crystal; symmetry; case; functional; remark; substitutional energy [eV]
TaB2; P-3m1; Ni substituting for Ta, 1 in 18; MACE-MPA-0 (machine-learned potential); -; 1.95
In2Ga3AlN6; #146; O replacing N (site 4 of 4), 1-in-12 replacement; r2SCAN; -; -1.17
Pd25Ge9; P-3; Al substituting for Ge (8-fold site), 1 in 9; HSE06; doubtful: it includes the strain energy of another functional's geometry; -0.63
Heusler FeCo2Ge; Fm-3m; Bi substituting for Co, 1 in 16; r²SCAN+rVV10; doubtful: it includes the strain energy of another functional's geometry; 6.27
La3Sc2Ge3; #193; Lu replacing Sc, 1-in-8 replacement; PBEsol; -; 0.04
CaTiNbIr2; #119; Ba replacing Ca, 1-in-5 replacement; HSE06; -; 1.14
ZnO2; Pa-3; Ge substituting for Zn, 1 in 8; SevenNet-l3i5 (machine-learned potential); -; 0.15
TaRuNiCu; Pmmm; Ti substituting for Ta, 1 in 8; r2SCAN; -; -0.67
Ni3InSn2; #191; Ga replacing In, 1-in-6 replacement; MACE-MPA-0 (machine-learned potential); -; -0.15
Co7Cu; #225; Au replacing Cu, 1-in-4 replacement; r2SCAN; -; 0.58
Mg2C (dimagnesium carbide); #225; Sn replacing Mg, 1-in-32 replacement; r2SCAN; -; 3.58
Ti2WMoC3; #1; Nb replacing Mo, 1-in-4 replacement; HSE06; -; -0.73